Calculated properties

DFT (PBEsol) gives trigonal potassium bismuth sulfide in P-3m1, No. 164 a formation energy of -0.80 eV per atom.
rev-vdW-DF2 gives triclinic NbTe2Br2 in P-1, No. 2 a volume of 30.1 Å³ per atom.
DFT (PBEsol) gives hexagonal Ru2W3C2N3 in P-6m2, No. 187 a volume of 10.0 Å³ per atom.
DFT (r2SCAN) predicts that monoclinic ordered PbCdS1.5Te0.5 in Cm, No. 8 (+0.8% uniaxial strain along [010]) (remark: doubtful: this method may have relaxed the cell to another structure than the given one) has a lowest optical phonon at the zone centre (negative if imaginary) of 31.25 cm⁻¹.
hybrid DFT (HSE06) gives hexagonal HfZrVN3 in P-6m2, No. 187 a calculated band gap of 0.00 eV.
DFT (PBEsol) gives Lu2PtAg in P4/mmm a bulk modulus of 106 GPa.
DFT (r2SCAN) predicts that fluorite calcium fluoride has a lattice constant a of 5.451 Å, a density of 3.201 g/cm³, a mean distance to the nearest neighbour of 2.360 Å and a mean distance from Ca to its 8 nearest neighbours of 2.360 Å. In experiments on it, a = 5.46 Å (fluorite, 298 K) and the density is 3.19 g/cm³ (single crystal).
hybrid DFT (HSE06) predicts that orthorhombic Mo2WTiSi4 in Pmm2, No. 25 has a calculated band gap of 0.00 eV.